{"compound": "lithium strontium arsenide (Li4SrAs2)", "space_group": "R-3m", "system": "Si_As, substituted fraction x = 1/14", "method": "optB88-vdW", "remark": "doubtful", "net spin magnetisation per cell [μ_B]": 0.115, "largest local spin magnetic moment μ_spin [μ_B]": 0.015}
{"compound": "Mg2Sn5", "space_group": "P4/mbm", "system": "Pb substituting for Sn (site 1 of 2), 10% Pb", "method": "r2SCAN+rVV10", "remark": "doubtful", "density of states within about 0.4 eV of the Fermi energy [states/eV per atom]": 0.420}
{"compound": "scandium hafnium oxide (Sc3HfO)", "space_group": "Cm", "method": "DFT (PBEsol)", "mean atomic volume [Å³/atom]": 18.2}
{"compound": "intermetallic HfFe2Ni3", "space_group": "Imm2", "method": "PET-OMat-S (machine-learned potential)", "aggregate shear-wave velocity V_S [km s⁻¹]": 2.651, "θ_D from elastic constants [K]": 377.2}
{"compound": "PdPtGe", "space_group": "I-4m2", "system": "(100) surface, 7.9 Å film", "method": "DFT (r2SCAN)", "average nearest-neighbor distance ⟨d_NN⟩ [Å]": 2.481, "film thickness t from the outermost nuclear positions [Å]": 6.132, "shortest nearest-neighbor distance [Å]": 2.432}
{"compound": "intermetallic CrCo4(1 1 0)", "space_group": "I4/m", "system": "slab thickness = 7.7 Å", "method": "PBEsol+DMFT", "highest long-lived on-site d-electron moment in the paramagnetic (PM) phase [μ_B]": 1.036, "instantaneous d-shell moment (maximum over sites) [μ_B]": 2.191, "ratio of the quasiparticle effective mass to the band mass": 2.159}
{"compound": "ThCr2Si2-type LaCo2P2", "space_group": "I4/mmm", "system": "(101) surface, 10.6 Å film", "method": "SevenNet-0 (machine-learned potential)", "surface energy γ [J m-2]": 0.93}
{"compound": "BaMoF6", "space_group": "R-3m", "system": "(11-20) surface, 7.5 Å film", "method": "HISS", "ionization potential [eV]": 7.80}
{"compound": "InSn3Se4", "space_group": "P4/mmm", "system": "(110) surface, 8.9 Å film", "method": "hybrid DFT (HSE06)", "computed E_gap [eV]": 0.00}
{"compound": "MgCd5S2Te4", "space_group": "Cm", "system": "neutral S vacancy (next to 2 Cd and 2 Mg), 24-atom cell, from the pure elements", "method": "r2SCAN+SOC", "remark": "doubtful: it includes the strain energy of another functional's geometry", "ΔE_f [eV]": 3.47}
{"compound": "Y8GaSb3Te4", "space_group": "R-3m", "system": "neutral Ga_Sb, 32-atom supercell, referenced to the pure elements", "method": "DFT (r2SCAN)", "ΔE_f [eV]": 1.58}
{"compound": "AlB7N4P4", "space_group": "Cm", "system": "two-dimensional crystal, 1-layer-thick film", "method": "DFT (LDA)", "density of states within about 0.2 eV of the Fermi energy [states/eV per atom]": 0.074}